Simulation summary

theta-TaN(0001) terminated by Ta, ordered monolayer of the amine C12H27N (R-NH2 → RNH2*, R = dodecyl), packing density 3.84 molecules/nm², 2 per supercell by rev-vdW-DF2 => number of gauche bonds in the tails 0 per cell, mean number of bonds to the surface 1 per molecule, mean bond length from the molecule's N to the surface's Ta 2.33 Å
amorphous mixed oxide of indium, gallium and zinc in the atomic proportions 2:1:3, O atom (bonded to 2 In and 1 Ga; 1.56 Å from the defect) at interstitial H (charge -1; as a hydroxyl; nearest metals Zn at 2.3 Å, In at 2.5 Å, Zn at 2.6 Å, In at 2.8 Å and In at 2.8 Å) by DFT (r2SCAN) (remark: such values missed their lab check; a learned potential made the glass; it may ionize in a larger cell; metals trap two of the electrons, and in HSE06 such forms are almost never as stable as charge +1) => quadrupole coupling C_Q of ¹⁷O 2.38 MHz, field-gradient asymmetry η 0.45